PBEsol gives trigonal Nb₅MoC₃N₃ (No. 156) a density of states within about 0.4 eV of the Fermi level of 0.429 states/eV per atom.
optB88-vdW gives trigonal WTi₃Se₅Te₃ (No. 156) a calculated band gap of 0.00 eV.
MACE-MPA-0+D3(BJ) (machine-learned potential) gives rhombohedral ordered Ga₁.₅Al₀.₅O₃ (No. 146) (+1.2% axial strain in the [11̄00] direction) a volume of 9.5 Å³/atom.
PBE predicts that orthorhombic Sc₂Fe₃NiSi₄ (No. 28) has a magnetic moment of 0.14 μB/atom.
PBEsol gives hexagonal CoCu (No. 187) a volume of 11.0 Å³/atom.
PBE gives Heusler MnNi₂Sn a magnetic moment of 1.02 μB/atom. In experiments on it, the saturation moment per atom is 1.05 μB (L21, spontaneous magnetisation at 4.2 or 5 K).
PBEsol gives hexagonal ordered Sn₁.₅Ge₁.₅N₄ (No. 174) (+2% uniaxial deformation along [11̄00], cell otherwise fixed) (remark: doubtful: the differences between the cells may be largely numerical noise or rounding) an electron effective mass of 0.15 m_e.
PBE predicts that tetragonal TiNbRu₂ (No. 123) (ε_biax = +2% in the (001) plane, all other strains zero) has a density of states within about 0.2 eV of the Fermi level of 1.022 states/eV per atom, a mean Fermi velocity of 3.076 10⁵ m/s, an energy relative to the unstrained cell of 17.30 meV/atom and a mean in-plane stress, positive in tension of 8.745 GPa.
MS2 gives WGa3 (I4/mmm) a density of states within about 0.2 eV of the Fermi level of 0.718 states/eV per atom and a mean Fermi velocity of 3.593 10⁵ m/s.
PBEsol predicts that rhombohedral PtNiTe₂ (No. 160) has a calculated band gap of 0.00 eV.
MACE-MPA-0 (machine-learned potential) predicts that monoclinic ordered LiTa₀.₅Nb₀.₅O₃ (No. 12) has a highest zone-centre vibration of the computed cell of 743.9 cm⁻¹ and an energy relative to the C2 order of 0.336 meV/atom.
LDA predicts that O1-nickel dioxide (No. 164) (ε_biax = +1.5% in the (0001) plane, all other strains zero) has a lowest optical phonon at the zone centre (negative if imaginary) of 495.8 cm⁻¹.
PBEsol gives orthorhombic FeTeSe (No. 31) (remark: without LO-TO splitting) a highest zone-center phonon of 295 cm-1.
GW (G₀W₀@PBE) gives YNbO4 (Cmmm) a calculated smallest direct gap of 3.643 eV. In experiments on YNbO4 (C2/c), the optical gap is 4.3 eV (luminescence excitation spectrum).
LDA predicts that rhombohedral ordered Sn₀.₂Ge₀.₈S₀.₂Te₀.₈ (No. 160) (+0.8% (0001) biaxial strain) has a calculated band gap of 0.60 eV.
PBEsol predicts that tetragonal HgBa₂MnO₄ (No. 123) has a magnetic moment of 0.37 μB/atom.